First-principles data

1. Pr<sub>2</sub>Al<sub>3</sub>Si (Pmm2, #25): r2SCAN volume 23.4 Å³ per atom
2. AgCuZnSnSe4 (I-4), (101) surface: RPBE (remark: relaxed again to a volume 9% larger than its try's) adsorption energy of H by RPBE 0.52 eV